Computed values

r2SCAN meta-GGA predicts that the random-alloy phase of Mg0.893Cd0.107SiAs2 (space group I-42d) has a formation energy of -0.40 eV atom⁻¹.

r2SCAN with HSE06 band edges predicts that Zn on the Se site in zinc beryllium selenide ZnBeSe2 (space group I-42d) has a (2+/+) charge transition level above the VBM of 1.41 eV, a (2+/+) charge transition level below the CBM of 2.20 eV, a (+/0) charge transition level above the VBM of 1.81 eV, a donor ionization energy (+/0) of 1.80 eV, an acceptor ionization energy (0/-) of 2.44 eV and a (0/-) charge transition level below the CBM of 1.17 eV.

r2SCAN with HSE06 band edges gives Rh substituting for Zn in ZnInGaO4 (indium gallium zinc oxide) (space group R3m) (remark: further charges may be stable) a luminescence band width at room temperature for capture of an electron by the defect with charge +2 of 0.63 eV.

r2SCAN with HSE06 band edges predicts that In vacancy in Ag2ZnIn2S5 (space group Cm) (site 2a at 0.81 0 0.8, in the growth that favours it most) (remark: further charges may be stable) has a defect formation energy at the valence band maximum (q = +1) of 1.95 eV, a defect formation energy at the valence band maximum (q = -1) of 2.62 eV, a defect formation energy at the valence band maximum (q = -2) of 3.16 eV and a defect formation energy at the valence band maximum (q = -3) of 4.15 eV.

HSE06 hybrid DFT gives Si on Hf's site next to interstitial F in monoclinic HfO2 (space group P21/c) (remark: Si_Hf–F_i can rearrange into a lower defect; F_i can rearrange into a lower defect) a binding energy of the complex (positive if bound) for Si_Hf^× + F_i′ ⇌ (Si_Hf–F_i)′ of 0.84 eV.

r2SCAN with HSE06 band edges predicts that F substituting for S in SrS2 (strontium disulfide) (space group I4/mcm) (in the growth that favours it most) (remark: further charges may be stable) has an E_form (EF at midgap) of 1.03 eV.

r2SCAN meta-GGA gives a dilute Si solute in Ti3W (space group Fm-3m) (remark: it replaces W; with a chemical potential of -0.11 eV for the replaced atom) a dissolution energy from the elemental solute of -2.13 eV.

r2SCAN+rVV10 with HSE06 band edges gives Te vacancy in TaTe4I (space group P-1) (site 2i at 0.12 0.33 0.67, in equilibrium with the phases into which the crystal would decompose) (remark: further charges may be stable) an E_form (EF at midgap) of 0.74 eV.

r2SCAN+rVV10 predicts that the (001) facet of manganese indium aluminum selenide MnInAlSe4 (space group I-4) (terminated by half a layer of Al, with 2 Se beneath) has an Al surface-atom displacement along the outward normal, referenced to the slab center of -2.71 Å.

r2SCAN+rVV10 gives the (10-1) facet of CaSb2 (calcium diantimonide) (space group P2_1/m) (Sb-terminated, with Sb beneath and, on the other side, Sb-terminated, with Ca beneath) an averaged surface energy E_surf of 0.82 J m-2 and a directionally averaged mean tensile surface stress f of 0.3 N/m.

r2SCAN meta-GGA predicts that the (001) facet of Ca2SiO4 (dicalcium silicate) (space group P2_1/c) (O-terminated, with 2 Ca beneath, from the bulk band edges) has an ionisation energy of 6.16 eV.

r2SCAN meta-GGA predicts that the (10-10) facet of 211 MAX phase Nb2AlC (Nb2Al-terminated, with Nb2Al beneath) has a work function of 4.03 eV.

r2SCAN+rVV10 predicts that UHCl2 (space group P63/mmc) has a net magnetization of 0.00 μB/atom.

r2SCAN with HSE06 band edges gives Na substituting for Ba in post-aragonite barium carbonate (remark: further charges may be stable) an acceptor ionization energy (0/-) of 1.20 eV and a (0/-) charge transition level below the CBM of 5.27 eV.

r2SCAN meta-GGA gives Si as a dilute alloying solute in m-Ni4B3 (remark: it replaces B; with a chemical potential of -0.23 eV for the replaced atom) a dissolution energy from the elemental solute of -0.15 eV.

r2SCAN meta-GGA predicts that Al as a dilute alloying solute in η-W3Fe3N (remark: it replaces Fe; with a chemical potential of 0.0 eV for the replaced atom) has a dissolution energy from the elemental solute of -1.12 eV.

r2SCAN+rVV10 predicts that PtV2S6 (space group C2/m) has a single-layer thickness (outermost atoms, center to center) of 3.52 Å, an interlayer spacing in the crystal of 5.78 Å and a distance of closest approach between atoms of different layers of 3.36 Å.

r2SCAN with HSE06 band edges gives Mg substituting for Y in Y2Mo3O12 (yttrium molybdate) (space group P-42_1m) a luminescence band width at room temperature for capture of an electron by the defect with charge 0 of 0.74 eV.

HSE06 hybrid DFT predicts that Li interstitial migration in zinc-blende gallium phosphide (space group F-43m) (1+ charge state) has a 3D migration energy barrier Em of 0.65 eV.

PBE0 gives a vacancy on the O sublattice paired with Si substituting for Al in rhombohedral lanthanum aluminate a binding energy of the complex (positive if bound) for Si_Al^• + V_O^•• ⇌ (Si_Al–V_O)^••• of -0.07 eV, a binding energy of the complex (positive if bound) for Si_Al^• + V_O^• ⇌ (Si_Al–V_O)^•• of -0.06 eV and a binding energy of the complex (positive if bound) for Si_Al^• + V_O^× ⇌ (Si_Al–V_O)^• of 0.15 eV.

r2SCAN with HSE06 band edges predicts that a vacancy on the K sublattice in K2TiO3 (potassium metatitanate) (space group Cmcm) (in the growth that favours it most) (remark: further charges may be stable) has an E_form (EF at midgap) of -0.09 eV.

r2SCAN meta-GGA gives the (103) facet of Ruddlesden-Popper SrLa2Al2O7 (space group I4/mmm) (terminated by half a layer of Sr, with O beneath, from the bulk band edges) a conduction band minimum below the vacuum level of 1.45 eV.

r2SCAN meta-GGA predicts that the (041) surface of Tm2ReB6 (space group Pbam) (ending in B over 2 B) has a B surface-atom displacement along the outward normal, referenced to the slab center of -0.32 Å.

r2SCAN+rVV10 with HSE06 band edges gives Eu substituting for Ba in rock-salt barium sulfide (remark: further charges may be stable) a zero-phonon line (ZPL) for electron capture at q = +1 of 1.85 eV, a Franck–Condon relaxation energy on electron trapping by the +1 charge state of 0.45 eV, an average phonon energy ⟨ħω⟩ for electron trapping at a defect of charge +1 of 25 meV, a lower bound on the electron–phonon coupling strength (Huang–Rhys S) for electron capture at defect charge +1 of 18.3, a classical nonradiative multiphonon (NMP) barrier for electron capture in charge state +1 of 1.08 eV and a free-to-bound emission peak (radiative electron capture, initial q = +1) of 1.40 eV.

r2SCAN meta-GGA gives the (0001) facet of zirconium oxide Zr3O (space group P6_322) (terminated by 3 Zr, with O beneath) a work function of 4.30 eV.

r2SCAN+rVV10 with HSE06 band edges gives Ni substituting for Rh in RhSF (space group P3m1) (in the growth that favours it most) (remark: further charges may be stable) a defect formation energy at the valence band maximum (q = +1) of 1.17 eV, a defect formation energy at the valence band maximum (q = 0) of 1.94 eV and a defect formation energy at the valence band maximum (q = -1) of 3.17 eV.

r2SCAN with HSE06 band edges predicts that B on Al's site in MgTiIrAl (space group F-43m) has an acceptor ionization energy (0/-) of 1.11 eV, a (0/-) charge transition level below the CBM of 0.51 eV, a (-/2-) charge transition level above the VBM of 1.27 eV and a (-/2-) charge transition level below the CBM of 0.35 eV.

r2SCAN+rVV10 predicts that Bi2OS2 (space group Ibam) has a single-layer thickness (outermost atoms, center to center) of 2.81 Å, an interlayer spacing in the crystal of 5.56 Å and a distance of closest approach between atoms of different layers of 3.08 Å.

r2SCAN meta-GGA predicts that Gd3BiO3 (space group C2/m) has a formation energy of -2.96 eV atom⁻¹.

r2SCAN with HSE06 band edges predicts that Li on the In site in lithium indium molybdenum oxide LiInMo3O8 (space group P3m1) (in the growth that favours it most) (remark: further charges may be stable) has a defect formation energy at the valence band maximum (q = -1) of 3.38 eV and a defect formation energy at the valence band maximum (q = -2) of 4.38 eV.

r2SCAN+rVV10 predicts that the (11-2) facet of La6SiSe3S2 (space group C2/m) (La6SiSe3S2-terminated, with La6SiSe3S2 beneath) has a surface energy of 0.77 J m-2.

r2SCAN+rVV10 gives the (100) facet of C5H8O5Zn (space group P2_1/c) (H-terminated, with H beneath) a calculated E_gap at the surface of 4.71 eV.